DFT results

Task: estimate the PBEsol result for the (010) surface of HfMoAs4 [Cm] (10.1 Å film).
Answer: electron work function 4.49 eV

Task: estimate the HSE06@PBE result for a (010)-oriented surface of BiSbSe3 [No. 9] (7.5 Å film).
Answer: electron affinity 3.87 eV